Calculated properties

CdHgTe$_{2}$ in Pmm2, #25 | Stillinger-Weber (force field) | mean atomic volume: 33.8 Å³/atom
BiSeCl (bismuth selenide chloride) in P6$_{3}$mc, #186 | rVV10 | mean atomic volume: 30.2 Å³/atom
La$_{2}$PtAuZn$_{4}$ in Amm2, #38 | r²SCAN | λ: 0.588 | electronic mean free path at room temperature: 3.777 nm
Ti4N2AsSb in P-6m2 | HSE03 | mean atomic volume: 13.4 Å³/atom
CsPS2 in R-3m | MACE-MPA-0 (machine-learned potential) | bulk modulus K: 37 GPa
RbLiCdF$_{6}$ in P312, #149 | MS2 | average DOS within approximately ±0.2 eV of the Fermi level: 1.070 states/eV per atom
Ag2PbTe3 in Imm2 | PET-OMat-S (machine-learned potential) (remark: without LO-TO splitting) | highest-frequency Γ mode without LO–TO splitting: 135 cm⁻¹
SrHgSn in P6$_{3}$mc, #186, +2% uniaxial strain parallel to [0001] | r2SCAN+SOC | average DOS within approximately ±0.2 eV of the Fermi level: 0.121 states/eV per atom | ΔE vs. the undeformed cell: 0.290 meV/atom | stress along the uniaxial loading direction (positive for tension): 0.136 GPa